First-principles data

Task: estimate the a collision-limit estimate on PBE0-D3(BJ) with Lindemann falloff result for the gas-phase reaction WCl3 → WCl2 + Cl (remark: not checked against measurements; a ground state's spin is unsure).
Answer: common logarithm of an upper bound to k in s⁻¹ at 300 °C, N2 bath gas at 100 Pa -25.0

Q: What does a collision-limit estimate on PBE0-D3(BJ) with Lindemann falloff give for the gas-phase reaction CHCCHCCF2 → CHCCCCF2 + H (remark: not checked against measurements)?
A: The common logarithm of an upper bound to k in s⁻¹ at 300 °C, N2 bath gas at 100 Pa is -12.3.

Q: What does a collision-limit estimate on ωB97M(2)//PBE0-D3(BJ) with Lindemann falloff give for the gas-phase reaction MoOCl3 → MoOCl2 + Cl (remark: not checked against measurements)?
A: The common logarithm of an upper bound to k in s⁻¹ at 300 °C, N2 bath gas at 100 Pa is -13.9.

Task: estimate the transition-state theory on PBE0-D3(BJ) with Lindemann falloff result for the gas-phase reaction Ru(Me-amd)2(CO)2 → RuH(Me-amd)(CO)2 + CH3NC(CH3)NCH2 (Me-amd: N,N'-dimethylacetamidinate) (remark: the same calculation in ωB97M-V missed its lab check on main-group rates; the saddle lies below the separated products; a bond opens before this saddle, over an unknown barrier).
Answer: common logarithm of an upper bound to k in s⁻¹ at 300 °C, N2 bath gas at 100 Pa 1.0

Q: What does a collision-limit estimate on r²SCAN-D4//PBE0-D3(BJ) with Lindemann falloff give for the gas-phase reaction WOBr3 → WOBr2 + Br (remark: not checked against measurements; a ground state's spin is unsure)?
A: The common logarithm of an upper bound to k in s⁻¹ at 300 °C, N2 bath gas at 100 Pa is -13.1.

Task: estimate the a collision-limit estimate on CCSD(T)//PBE0-D3(BJ) with Lindemann falloff result for the gas-phase reaction HN(CH3)2 → CH3NH + CH3 (remark: not checked against measurements).
Answer: common logarithm of an upper bound to k in s⁻¹ at 300 °C, N2 bath gas at 100 Pa -12.1

Q: What does a collision-limit estimate on CCSD(T)//PBE0-D3(BJ) with Lindemann falloff give for the gas-phase reaction Al(hfac)Cl2 → AlCl2 + hfac (hfac: hexafluoroacetylacetonate) (remark: not checked against measurements)?
A: The common logarithm of an upper bound to k in s⁻¹ at 300 °C, N2 bath gas at 100 Pa is -31.0.

Task: estimate the a collision-limit estimate on ωB97M(2)//PBE0-D3(BJ) with Lindemann falloff result for the gas-phase reaction CH3CH2CH2N(CH3)CH3 → CH3CH2CH2 + N(CH3)2 (remark: not checked against measurements).
Answer: common logarithm of an upper bound to k in s⁻¹ at 300 °C, N2 bath gas at 100 Pa -9.8

Q: What does a collision-limit estimate on PBE0-D3(BJ) with Lindemann falloff give for the gas-phase reaction Pt(CH3)2(CO)2 → Pt(CH3)(CO)2 + CH3 (remark: not checked against measurements)?
A: The common logarithm of an upper bound to k in s⁻¹ at 300 °C, N2 bath gas at 100 Pa is -5.3.

Q: What does a collision-limit estimate on CCSD(T)//PBE0-D3(BJ) with Lindemann falloff give for the gas-phase reaction Al(CH3)ClI → AlClI + CH3 (remark: not checked against measurements)?
A: The common logarithm of an upper bound to k in s⁻¹ at 300 °C, N2 bath gas at 100 Pa is -13.7.

Q: What does a collision-limit estimate on CCSD(T)//PBE0-D3(BJ) with Lindemann falloff give for the gas-phase reaction SiH4 → SiH3 + H (remark: not checked against measurements)?
A: The common logarithm of an upper bound to k in s⁻¹ at 300 °C, N2 bath gas at 100 Pa is -21.2.

Task: estimate the a collision-limit estimate on ωB97M(2)//PBE0-D3(BJ) with Lindemann falloff result for the gas-phase reaction SiH3CH3 → SiH2CH3 + H (remark: not checked against measurements).
Answer: common logarithm of an upper bound to k in s⁻¹ at 300 °C, N2 bath gas at 100 Pa -18.3

Q: What does a collision-limit estimate on ωB97M-V//PBE0-D3(BJ) with Lindemann falloff give for the gas-phase reaction N(CH3)3 → N(CH3)2 + CH3 (remark: not checked against measurements)?
A: The common logarithm of an upper bound to k in s⁻¹ at 300 °C, N2 bath gas at 100 Pa is -10.1.

Task: estimate the a collision-limit estimate on ωB97M(2)//PBE0-D3(BJ) with Lindemann falloff result for the gas-phase reaction AlH2(Me-amd) → AlH(Me-amd) + H (Me-amd: N,N'-dimethylacetamidinate) (remark: not checked against measurements).
Answer: common logarithm of an upper bound to k in s⁻¹ at 300 °C, N2 bath gas at 100 Pa -16.5

Task: estimate the a collision-limit estimate on PBE0-D3(BJ) with Lindemann falloff result for the gas-phase reaction Al(C2H5)Br2 → Al(CH2)Br2 + CH3 (remark: not checked against measurements).
Answer: common logarithm of an upper bound to k in s⁻¹ at 300 °C, N2 bath gas at 100 Pa -12.7

Q: What does a collision-limit estimate on CCSD(T)//PBE0-D3(BJ) with Lindemann falloff give for the gas-phase reaction CH3C(CH2)CH3 → CH3C(CH2)CH2 + H (remark: not checked against measurements)?
A: The common logarithm of an upper bound to k in s⁻¹ at 300 °C, N2 bath gas at 100 Pa is -16.2.